Simulation summary

1. orthorhombic Cu3Sr2O5 (Cmmm, no. 65): r²SCAN mean α_L (100 K) 5.6 10⁻⁶/K, mean α_L (200 K) 9.9 10⁻⁶/K, mean α_L (300 K) 11.6 10⁻⁶/K, mean α_L (400 K) 12.4 10⁻⁶/K, mean α_L (500 K) 12.8 10⁻⁶/K, mean α_L (700 K) 13.2 10⁻⁶/K
2. cubic Al3GaSb4 (P-43m, no. 215): r2SCAN+rVV10 mean α_L (100 K) 1.6 10⁻⁶/K, mean α_L (200 K) 4.1 10⁻⁶/K, mean α_L (300 K) 5.0 10⁻⁶/K, mean α_L (400 K) 5.3 10⁻⁶/K, mean α_L (500 K) 5.5 10⁻⁶/K, mean α_L (700 K) 5.6 10⁻⁶/K
3. cubic BeZn3Te4 (P-43m, no. 215): r2SCAN+rVV10 mean α_L (1000 K) 9.4 10⁻⁶/K, mean α_L (1300 K) 9.5 10⁻⁶/K
4. fcc calcium (Fm-3m, no. 225): r²SCAN mean α_L (100 K) 14.9 10⁻⁶/K, mean α_L (200 K) 18.0 10⁻⁶/K, mean α_L (300 K) 18.8 10⁻⁶/K, mean α_L (400 K) 19.1 10⁻⁶/K, mean α_L (500 K) 19.2 10⁻⁶/K, mean α_L (700 K) 19.4 10⁻⁶/K; vs experimental value: linear thermal expansion coefficient 22.3 10⁻⁶/K (273 to 673 K)
5. orthorhombic CuTiSi (Pnma, no. 62): r²SCAN mean α_L (100 K) 4.8 10⁻⁶/K, mean α_L (200 K) 8.5 10⁻⁶/K, mean α_L (300 K) 9.9 10⁻⁶/K, mean α_L (400 K) 10.4 10⁻⁶/K, mean α_L (500 K) 10.8 10⁻⁶/K, mean α_L (700 K) 11.1 10⁻⁶/K
6. cubic cuprous oxide (Cu2O) (Pn-3m, no. 224): r²SCAN mean α_L (100 K) -3.3 10⁻⁶/K, mean α_L (200 K) -2.0 10⁻⁶/K, mean α_L (300 K) -0.7 10⁻⁶/K, mean α_L (400 K) 0.1 10⁻⁶/K, mean α_L (500 K) 0.6 10⁻⁶/K, mean α_L (700 K) 1.0 10⁻⁶/K; vs experimental value: linear thermal expansion coefficient 4.3 10⁻⁶/K (293 to 1023 K)
7. α-iron: r²SCAN mean α_L (1000 K) 13.3 10⁻⁶/K, mean α_L (1300 K) 13.5 10⁻⁶/K
8. monoclinic strontium dialuminate (SrAl4O7) (C2/c, no. 15): r²SCAN mean α_L (200 K) 2.4 10⁻⁶/K, mean α_L (300 K) 3.5 10⁻⁶/K, mean α_L (400 K) 4.3 10⁻⁶/K, mean α_L (500 K) 4.8 10⁻⁶/K, mean α_L (700 K) 5.3 10⁻⁶/K, mean α_L (1000 K) 5.6 10⁻⁶/K
9. hexagonal ditungsten nitride (W2N) (P6_3/mmc, no. 194): r²SCAN mean α_L (1000 K) 5.6 10⁻⁶/K, mean α_L (1300 K) 5.7 10⁻⁶/K
10. orthorhombic zirconium digermanide (ZrGe2) (Cmcm, no. 63): r²SCAN mean α_L (100 K) 6.6 10⁻⁶/K, mean α_L (200 K) 9.4 10⁻⁶/K, mean α_L (300 K) 10.1 10⁻⁶/K, mean α_L (400 K) 10.4 10⁻⁶/K, mean α_L (500 K) 10.5 10⁻⁶/K, mean α_L (700 K) 10.7 10⁻⁶/K
11. orthorhombic AlGaN2 (Pmc2_1, no. 26): r²SCAN mean α_L (100 K) 0.5 10⁻⁶/K, mean α_L (200 K) 2.0 10⁻⁶/K, mean α_L (300 K) 3.4 10⁻⁶/K, mean α_L (400 K) 4.3 10⁻⁶/K, mean α_L (500 K) 4.9 10⁻⁶/K, mean α_L (700 K) 5.4 10⁻⁶/K
12. chromium vanadate-III: r2SCAN+U mean α_L (1000 K) 6.4 10⁻⁶/K, mean α_L (1300 K) 6.6 10⁻⁶/K
13. tetragonal Al2SbAs (P-4m2, no. 115): r2SCAN+rVV10 mean α_L (100 K) 0.9 10⁻⁶/K, mean α_L (200 K) 3.5 10⁻⁶/K, mean α_L (300 K) 4.5 10⁻⁶/K, mean α_L (400 K) 5.0 10⁻⁶/K, mean α_L (500 K) 5.2 10⁻⁶/K, mean α_L (700 K) 5.4 10⁻⁶/K
14. orthorhombic Ta3B4 (Immm, no. 71): r²SCAN mean α_L (1000 K) 7.1 10⁻⁶/K, mean α_L (1300 K) 7.2 10⁻⁶/K
15. D03 Co3Fe: r²SCAN mean α_L (100 K) 4.4 10⁻⁶/K, mean α_L (200 K) 7.7 10⁻⁶/K, mean α_L (300 K) 8.7 10⁻⁶/K, mean α_L (400 K) 9.1 10⁻⁶/K, mean α_L (500 K) 9.3 10⁻⁶/K, mean α_L (700 K) 9.5 10⁻⁶/K
16. chalcopyrite silver aluminum selenide: r²SCAN mean α_L (1000 K) 7.3 10⁻⁶/K, mean α_L (1300 K) 7.4 10⁻⁶/K